Calculated properties

[DFT-r2SCAN] NbTaHf2Ge2 (Immm), (100) facet, 3.8 Å film: work function φ = 3.92 eV
[DFT-PBEsol] IrTiSc (P31m), neutral missing Ir atom (v_Ir) (9-fold site), 27-atom cell, from the pure elements: defect formation energy = 4.19 eV
[DFT-PBEsol] AgPt2Te3 (P-3m1): minimum optical phonon frequency ω_min at the Γ point (imaginary modes negative) = 51.00 1/cm
[DFT (LDA)] Zn3Au2Ni (P4/mmm): density of electronic states g(E) within roughly 0.4 eV on either side of the Fermi level = 0.352 states/eV per atom
[DFT (LDA)] Zn6Au6Ca (C2/m), neutral missing Zn atom (v_Zn) (site 2 of 2), 26-atom cell: density of electronic states g(E) within roughly 0.4 eV on either side of the Fermi level = 0.299 states/eV per atom
[DFT-HSE06] Cu2Sc3 (P4/mmm), (110) facet, 9.1 Å film: density of electronic states g(E) within roughly 0.2 eV on either side of the Fermi level = 0.749 states/eV per atom
[DFT (LDA)] SrPbH6 (R-3): density of electronic states g(E) within roughly 0.4 eV on either side of the Fermi level = 0.113 states/eV per atom
[DFT-HSE06] Al5Cu7Zr (Cm), neutral missing Al atom (v_Al) (next to 4 Al, 6 Cu and 2 Zr), 26-atom cell, from the pure elements (remark: doubtful: it includes the strain energy of another functional's geometry): defect formation energy = 2.40 eV
[DFT-PBEsol] Sc2SbSe (R-3m), (11-20) surface, 9.9 Å film: density of electronic states g(E) within roughly 0.2 eV on either side of the Fermi level = 0.507 states/eV per atom
[DFT (LDA)] ordered Hf0.5Ti2.5Si2 (P4/m): density of electronic states g(E) within roughly 0.4 eV on either side of the Fermi level = 0.765 states/eV per atom
[r2SCAN+SOC] Zn4Rh2Mg3 (C2/m), (100) facet, 12.5 Å film (remark: doubtful: it includes the strain energy of another functional's geometry): surface energy per unit area = 1.49 J/m²
[DFT-r2SCAN] BaAuSbTe3 (P21/m), (010) surface, 6.7 Å film: mean nearest-neighbour distance = 2.849 angstrom, film thickness (nucleus to nucleus) = 5.205 angstrom, separation of the closest pair of atoms = 2.652 angstrom
[DFT-HSE06] Ba5B4O10F2 (C2/c), Be atom occupying a B lattice site (Be_B) (site 2 of 2), 1 in 8 (remark: doubtful: the cells may differ in a second way, such as a distortion that only some of them made, so their differences needn't come from the stated change): average of the 3 shortest interatomic distances from the doping site = 1.599 angstrom
[rVV10] Cu2AuPd2, slab model of the (001) surface, about 9 Å thick ({110} on the underlying tetragonal axes): work function φ = 4.93 eV
[DFT-PBEsol] Bi2Sb2S3Se3, Si atom occupying a Sb lattice site (Si_Sb) (6-fold site) in a sheet, 1 in 12 (remark: doubtful: the result may have an error that comes from the set-up or the analysis): average of the 6 shortest interatomic distances from the doping site = 2.640 angstrom
[HSE06+D3(BJ)] VMoS3Te (P-6m2), W atom occupying a Mo lattice site (W_Mo) (next to 6 S), 1 in 6: density of electronic states g(E) within roughly 0.4 eV on either side of the Fermi level = 0.141 states/eV per atom, spin polarisation near the Fermi level = 31.52 %, total spin moment per cell = 6.548 μB, largest atomic spin magnetic moment = 1.206 μB